At the HISS level, CdAg (space group No. 166) shows a mean density of states in a window of roughly ±0.2 eV centred on E_F of 0.240 states/eV per atom.
According to DFT-HSE06, TiRu4Pt (space group F-43m) (on the lattice of TiCo4Pt) has a mean density of states in a window of roughly ±0.2 eV centred on E_F of 0.705 states/eV per atom.
According to DFT-r2SCAN, NbRu₂Pt (space group No. 123) (shear strain of +3.38% between the [100] and [001] directions) has a mean density of states in a window of roughly ±0.2 eV centred on E_F of 0.704 states/eV per atom, a mean Fermi speed of 4.901 10⁵ m/s, a strain energy per atom of 11.71 meV/atom and a stress in shear of 7.528 GPa.
At the MS1 level, Ti₂CSb (space group No. 166) shows a mean density of states in a window of roughly ±0.2 eV centred on E_F of 0.818 states/eV per atom and a mean Fermi speed of 4.023 10⁵ m/s.